Calculated properties

formula	symmetry	functional	mean distance from the P site to its 2 nearest neighbours [Å]
CrPS2	C2/m, no. 12	DFT-r2SCAN	2.388